Computed values

boron diselenide (BSe$_{2}$) in #14 by r²SCAN+rVV10 -> bulk modulus divided by modulus of rigidity 1.66, P-wave velocity V$_{P}$ 2.76 km s⁻¹, shear wave velocity 1.60 km s⁻¹, average sound velocity 1.77 km s⁻¹, characteristic Debye temperature Θ 183 K, minimum lattice thermal conductivity κ$_{min}$ 0.40 W/(m·K)
YZnAl in Pnma by DFT-r2SCAN (remark: metallic, and in good metals electrons carry most of the heat) -> bulk modulus divided by modulus of rigidity 1.31, P-wave velocity V$_{P}$ 5.57 km s⁻¹, shear wave velocity 3.43 km s⁻¹, average sound velocity 3.78 km s⁻¹, characteristic Debye temperature Θ 412 K, minimum lattice thermal conductivity κ$_{min}$ 0.93 W/(m·K)